Simulation summary

When the band of the antisymmetric Si-C stretch of CH3 bonded to Si (mixed with the rock of CH3 bonded to Si; 2 modes per cell) at the reacting site after the step SiMe3(NMe2) → SiMe3* + NMe2* on clean Cu(111) (A_cell = 0.9 nm²) is calculated with r2SCAN+rVV10 (remark: the product may have lower forms), the mean internuclear distance r of the bonds taking part in the stretch is 1.894 Å, the Cartesian IFC between the bonded atoms in the bond direction is 12.5 eV/Å² and the relative contribution of the named vibration to the band is 73 %. When substitutional Co on the C site at the 30° Shockley partial dislocation in C (space group Fd-3m) (Burgers vector 1/6⟨112⟩, line along ⟨110⟩, glide plane (111), core structure: glide set, with its core atoms paired along the line, one defect per 10.1 Å of line) is calculated with dielectric-dependent r2SCAN hybrid on r2SCAN geometries (remark: the same calculation in r2SCAN missed its lab check in Si), the defect–dislocation binding energy at midgap E_F, q = -1 at the core and q = 0 in the bulk, positive for attraction is 2.71 eV. We ran binary-encounter-Bethe (BEB) theory on G0W0 levels//ωB97X-D3(BJ) on gaseous HfOF (name: fluorooxohafnium) (remark: not checked against measurements) and found that its total electron-impact ionization cross section at 8 eV is 0.000634 Å², its total electron-impact ionization cross section at 10 eV is 0.337 Å², its total electron-impact ionization cross section at 12 eV is 0.776 Å², its total electron-impact ionization cross section at 15 eV is 1.76 Å², its total electron-impact ionization cross section at 20 eV is 3.40 Å² and its total electron-impact ionization cross section at 30 eV is 5.44 Å². We ran r2SCAN+rVV10 on the etch step *AlCl + HF(g) → *AlCl-F + H (on 1 O) (HF splitting its H-F bond) on chlorinated α-Al2O3(0001) (terminal Cl: 5.1 nm⁻², bridging OH: 5.1 nm⁻²) (1.37 nm² slab model) (remark: the saddle may be that of another motion; charges from the smooth valence density) and found that its net Bader charge on the atoms originating from the gas at the transition state is -0.05 e. We ran r2SCAN+rVV10 on the band of the Ga-O stretch of OH bonded to Ga (mixed with the rock of CH3 bonded to Ga; the higher in wavenumber of 2 such; one mode per cell) at the reacting site before the step O-GaMe2* + H2O → O-GaMe(OH)* + CH4 (earlier: GaMe3 binds at O-H and loses Me as CH4) on a-InGaZnO4 (6.9 OH/nm²) (A_cell = 1.2 nm²) (remark: not checked against measurements; one small patch, and a learned potential made the glass) and found that its IR intensity per cell with the field normal to the surface is 11 km/mol. We ran optB88-vdW//rev-vdW-DF2 on the reaction 3 Pt(s) + Al(CH3)3(g) → Pt3Al(s) + 3/4 C(s) + 9/4 CH4(g) (remark: this method missed its lab check, putting depositions too far uphill) and found that its electronic energy of reaction is -3.91 eV, its thermodynamic driving force as ΔG of reaction at 200 °C, each gas at 1 bar is -4.24 eV, its thermodynamic driving force as ΔG of reaction at 300 °C, each gas at 1 bar is -4.31 eV and its thermodynamic driving force as ΔG of reaction at 400 °C, each gas at 1 bar is -4.37 eV. We ran r2SCAN+rVV10 on the 4H-SiC(000-1) slab whose top C atoms each carry one H, after adsorbing 2.0 O per nm² (A = 0.98 nm² per surface cell) (remark: a rebuilt layer, which a real surface needn't reach; on the hexagonally stacked one of this polytype's two terraces) and found that its q_Si from Bader analysis before modification, averaged over surface Si that will bond to 1 added O is 2.91 e, its mean net atomic charge (Bader) after modification, surface Si with 1 added O neighbours is 3.00 e, its mean Si–C back-bond length before modification, for back bonds that stay intact, surface Si bonded to 1 of the added O is 1.879 Å and its average backbond length to C after the modification for surface Si bound to 1 of the added O (intact backbonds only) is 1.853 Å. When Be impurity in IrSi (space group Pnma) (chemical-potential range limited by precipitation of the pure elements or by vacancies forming spontaneously, without other compounds as competing phases) is calculated with RPBE on r2SCAN geometries (remark: not checked against measurements), the equilibrium E_a for interstitial diffusion from the ground-state site, Ir-rich is 1.64 eV and the equilibrium E_a for interstitial diffusion from the ground-state site, Si-rich is 1.83 eV.